First-principles data

Al(CH3)3 adsorbed on Ru(0001) precovered with 13.8 Al per nm², 1.02 nm² cell / RPBE//rev-vdW-DF2 (remark: the same calculation in rev-vdW-DF2 missed its lab check on clean surfaces; an adsorbed state may be short-lived; it binds differently on the clean surface) / change in E_ads with respect to the pristine surface (positive = less strongly bound) 0.53 eV